## gaseous CrO2I2, name: diiododioxochromium
G0W0@ωB97X-D3(BJ)//ωB97X-D3(BJ) results
remark: not checked against measurements
binding energy of occupied level 1 (counted from the highest, with levels of like energy grouped): 9.9 eV
binding energy of occupied level 2 (counted from the highest, with levels of like energy grouped): 10.2 eV
binding energy of occupied level 3 (counted from the highest, with levels of like energy grouped): 10.5 eV
binding energy of occupied level 4 (counted from the highest, with levels of like energy grouped): 11.1 eV
binding energy of occupied level 5 (counted from the highest, with levels of like energy grouped): 11.8 eV
binding energy of occupied level 6 (counted from the highest, with levels of like energy grouped): 12.3 eV

## gaseous RuH(CO), name: carbonylhydridoruthenium
G0W0@ωB97X-D3(BJ)//ωB97X-D3(BJ) results
remark: not checked against measurements
binding energy of occupied level 1 (counted from the highest, with levels of like energy grouped): 7.9 eV
binding energy of occupied level 2 (counted from the highest, with levels of like energy grouped): 8.4 eV
binding energy of occupied level 3 (counted from the highest, with levels of like energy grouped): 8.4 eV
binding energy of occupied level 4 (counted from the highest, with levels of like energy grouped): 8.7 eV
binding energy of occupied level 5 (counted from the highest, with levels of like energy grouped): 9.1 eV
binding energy of occupied level 6 (counted from the highest, with levels of like energy grouped): 11.1 eV

## gaseous SnMe3(tBu), name: (tert-butyl)trimethyltin
G0W0@ωB97X-D3(BJ)//ωB97X-D3(BJ) results
binding energy of occupied level 1 (counted from the highest, with levels of like energy grouped): 8.9 eV

## gaseous Pt(CO)2(PF3), name: dicarbonyl(trifluorophosphine)platinum
G0W0@ωB97X-D3(BJ)//ωB97X-D3(BJ) results
remark: not checked against measurements
binding energy of occupied level 1 (counted from the highest, with levels of like energy grouped): 9.1 eV
binding energy of occupied level 2 (counted from the highest, with levels of like energy grouped): 9.8 eV
binding energy of occupied level 3 (counted from the highest, with levels of like energy grouped): 10.7 eV
binding energy of occupied level 4 (counted from the highest, with levels of like energy grouped): 14.4 eV
binding energy of occupied level 5 (counted from the highest, with levels of like energy grouped): 15.9 eV
binding energy of occupied level 6 (counted from the highest, with levels of like energy grouped): 16.3 eV

## gaseous RuCp(CO)2, name: dicarbonyl(cyclopentadienyl)ruthenium
G0W0@ωB97X-D3(BJ)//ωB97X-D3(BJ) results
remark: not checked against measurements
binding energy of occupied level 1 (counted from the highest, with levels of like energy grouped): 7.2 eV
binding energy of occupied level 2 (counted from the highest, with levels of like energy grouped): 8.1 eV
binding energy of occupied level 3 (counted from the highest, with levels of like energy grouped): 8.5 eV
binding energy of occupied level 4 (counted from the highest, with levels of like energy grouped): 8.7 eV
binding energy of occupied level 5 (counted from the highest, with levels of like energy grouped): 9.1 eV
binding energy of occupied level 6 (counted from the highest, with levels of like energy grouped): 9.4 eV

## gaseous GeHBr2, name: dibromogermyl radical
G0W0@ωB97X-D3(BJ)//ωB97X-D3(BJ) results
remark: not checked against measurements
binding energy of occupied level 1 (counted from the highest, with levels of like energy grouped): 9.1 eV
binding energy of occupied level 2 (counted from the highest, with levels of like energy grouped): 10.9 eV
binding energy of occupied level 3 (counted from the highest, with levels of like energy grouped): 11.2 eV
binding energy of occupied level 4 (counted from the highest, with levels of like energy grouped): 11.6 eV
binding energy of occupied level 5 (counted from the highest, with levels of like energy grouped): 12.0 eV
binding energy of occupied level 6 (counted from the highest, with levels of like energy grouped): 12.7 eV

## gaseous InFI, name: fluoroiodoindium
G0W0@ωB97X-D3(BJ)//ωB97X-D3(BJ) results
remark: not checked against measurements
binding energy of occupied level 1 (counted from the highest, with levels of like energy grouped): 9.0 eV
binding energy of occupied level 2 (counted from the highest, with levels of like energy grouped): 10.2 eV
binding energy of occupied level 3 (counted from the highest, with levels of like energy grouped): 11.7 eV
binding energy of occupied level 4 (counted from the highest, with levels of like energy grouped): 12.5 eV
binding energy of occupied level 5 (counted from the highest, with levels of like energy grouped): 13.4 eV
binding energy of occupied level 6 (counted from the highest, with levels of like energy grouped): 14.4 eV

## gaseous SiF2(OH), name: difluoro(hydroxo)silicon
G0W0@ωB97X-D3(BJ)//ωB97X-D3(BJ) results
remark: not checked against measurements
binding energy of occupied level 1 (counted from the highest, with levels of like energy grouped): 10.0 eV
binding energy of occupied level 2 (counted from the highest, with levels of like energy grouped): 13.7 eV
binding energy of occupied level 3 (counted from the highest, with levels of like energy grouped): 14.5 eV
binding energy of occupied level 4 (counted from the highest, with levels of like energy grouped): 15.0 eV
binding energy of occupied level 5 (counted from the highest, with levels of like energy grouped): 15.9 eV
binding energy of occupied level 6 (counted from the highest, with levels of like energy grouped): 16.4 eV

## gaseous Mo(O)EtCl, name: chloro(ethyl)oxomolybdenum
G0W0@ωB97X-D3(BJ)//ωB97X-D3(BJ) results
remark: not checked against measurements; a ground state's spin is unsure
binding energy of occupied level 1 (counted from the highest, with levels of like energy grouped): 7.6 eV
binding energy of occupied level 2 (counted from the highest, with levels of like energy grouped): 10.3 eV
binding energy of occupied level 3 (counted from the highest, with levels of like energy grouped): 11.6 eV
binding energy of occupied level 4 (counted from the highest, with levels of like energy grouped): 11.8 eV
binding energy of occupied level 5 (counted from the highest, with levels of like energy grouped): 12.3 eV
binding energy of occupied level 6 (counted from the highest, with levels of like energy grouped): 13.2 eV

## gaseous Ti(NH2), name: amidotitanium
G0W0@ωB97X-D3(BJ)//ωB97X-D3(BJ) results
remark: not checked against measurements
binding energy of occupied level 1 (counted from the highest, with levels of like energy grouped): 6.4 eV
binding energy of occupied level 2 (counted from the highest, with levels of like energy grouped): 6.9 eV
binding energy of occupied level 3 (counted from the highest, with levels of like energy grouped): 7.3 eV
binding energy of occupied level 4 (counted from the highest, with levels of like energy grouped): 9.0 eV
binding energy of occupied level 5 (counted from the highest, with levels of like energy grouped): 12.1 eV
binding energy of occupied level 6 (counted from the highest, with levels of like energy grouped): 15.3 eV

## gaseous Ir(C5Me5)(C2H4), name: (ethylene)(pentamethylcyclopentadienyl)iridium
G0W0@ωB97X-D3(BJ)//ωB97X-D3(BJ) results
remark: not checked against measurements
binding energy of occupied level 1 (counted from the highest, with levels of like energy grouped): 6.6 eV
binding energy of occupied level 2 (counted from the highest, with levels of like energy grouped): 7.2 eV
binding energy of occupied level 3 (counted from the highest, with levels of like energy grouped): 7.6 eV
binding energy of occupied level 4 (counted from the highest, with levels of like energy grouped): 7.8 eV
binding energy of occupied level 5 (counted from the highest, with levels of like energy grouped): 9.1 eV
binding energy of occupied level 6 (counted from the highest, with levels of like energy grouped): 9.9 eV

## gaseous Ni(CO)(PMe3), name: carbonyl(trimethylphosphine)nickel
G0W0@ωB97X-D3(BJ)//ωB97X-D3(BJ) results
remark: not checked against measurements
binding energy of occupied level 1 (counted from the highest, with levels of like energy grouped): 6.1 eV
binding energy of occupied level 2 (counted from the highest, with levels of like energy grouped): 6.3 eV
binding energy of occupied level 3 (counted from the highest, with levels of like energy grouped): 6.8 eV
binding energy of occupied level 4 (counted from the highest, with levels of like energy grouped): 10.1 eV
binding energy of occupied level 5 (counted from the highest, with levels of like energy grouped): 12.4 eV
binding energy of occupied level 6 (counted from the highest, with levels of like energy grouped): 14.2 eV